SiO₂ on polar GaN surfaces, added Si atom (bonded to 3 N at 1.85 to 1.93 Å; 0.6 Å into the GaN from the interface at the Ga face (0001) of GaN) at a Ga dangling bond (backed by three N) with Si in place of the Ga (charge 0; 0.6 Å into the GaN from the interface at the Ga face (0001) of GaN) in a stack by PBEsol ΔSCF on HSE06 geometries (remark: atoms' shifts narrowly missed their lab check; one small model of the interface; the frozen core made Si's shifts 12% too large in test molecules; includes this model's interface dipole) → Si 2p CLS vs. mean BE inside defect-free a-SiO₂ -2.43 eV, ΔE_init(Si 2p) relative to the mean binding energy inside defect-free a-SiO₂ -0.83 eV, screening contribution to the Si 2p binding-energy shift with respect to the average inside the a-SiO₂ without the defect -1.60 eV
bare Al(111), ordered monolayer of the carboxylic acid C13H23F3O2 (R-COOH → RCOO* + ½ H2, R = 12,12,12-trifluorododecyl), 3.63 molecules per nm², 1 per cell by rev-vdW-DF2 (remark: not checked against measurements) → substrate workfunction (WF) before SAM deposition 4.27 eV
NH₂ on hexagonal La₂O₃(0001) after fluorination, bearing 15.0 F per square nanometre, coverage 0.83 per nm², intact by r2SCAN+rVV10 (remark: one of several forms of this termination; the surface is metastable, as it has a lower form) → Bader net charge on the adsorbed molecule or its fragments 0.06 e, change in vacuum level on adsorption -0.81 eV, adsorbate magnetic moment, Hirshfeld spin analysis, magnitude 0.95 μ_B
bixbyite In₂O₃ (#206), (Ga_In + N_O) complex, charge +1, on the In site with 6 O at 2.13 to 2.23 Å, atom: O with 1 N at 1.56 Å and 2 In at 2.23 to 2.26 Å, 1.6 Å from the defect by PBEsol ΔSCF on r2SCAN geometries (remark: such values missed their lab check) → binding-energy shift of the O 1s photoemission peak from its position in the defect-free material 1.39 eV
Sr interstitial in a-Si₂N₂O, mean over cells' lowest sites by DD-PBE0 on r2SCAN geometries (remark: not checked against measurements; a learned potential made the glass; the guest binds to a flaw of the glass in some cells) → (2+/0) transition level above the valence band 3.04 eV
hydroxylated monoclinic HfO2(-111), with 2.3 terminal OH and 2.3 bridging OH per nm², N atom (bonded to C and Mo; one of 2 alike) of intact adsorbed Mo(NtBu)2(NMe2)2, coverage 0.57 per nm² by PBEsol ΔSCF on r2SCAN+rVV10 geometries (remark: its lab check passed, but had no case like this) → N 1s binding energy (referenced to the vacuum level of the adsorbate-free surface, calibrated to one measured line) 402.26 eV
amorphous InGaZnO₄ slab bearing 6.9 OH per square nanometer of surface, gain peak (mostly the O-H stretch of hydrogen-bonded OH bonded to Ga and In) in the infrared difference spectrum (after less before, reacting groups only, field normal to the surface, 20 cm-1 line width) of the step O-H* + TiCl4 → O-TiCl3* + HCl, 1.2 nm² cell by r2SCAN+rVV10 (remark: not checked against measurements; one small patch, and a learned potential made the glass; the product may have lower forms) → integrated absorption intensity A gained per cell, as for one IR line of equal height 38 km/mol
a-InGaZnO (In:Ga:Zn = 3:1:2), Zn atom (bonded to 5 O; 3.78 Å from the defect) (the higher in coupling of 2 such) at an O vacancy with one H 2.8 Å away (charge -1; as H on metal; the missing O was bonded to 2 In, 1 Ga and 1 Zn; the metals nearest to the vacant site are In at 1.5 Å, In at 2.1 Å, Zn at 2.2 Å, Ga at 2.2 Å and Ga at 3.4 Å) by LAK on r2SCAN geometries (remark: such values missed their lab check; a learned potential made the glass; metals trap two of the electrons, and in HSE06 such forms are almost never as stable as charge +1) → zinc-67 quadrupolar coupling C_Q -24.4 MHz